[B3LYP-D4/C-PCM with 12 explicit outer waters] aqueous-phase [Co(C10H12N2O8)]−, octahedral, singlet, ligand bound by 2 amine N and 4 carboxyl O; ligand, in any protonation state: ethylenediaminetetraacetate: mean bond length from Co to the ligand's carboxyl O = 1.913 Å, mean bond length from Co to the ligand's amine N = 1.946 Å, number of hydrogen bonds donated to the outer waters = 0.00, number of hydrogen bonds accepted from the outer waters = 9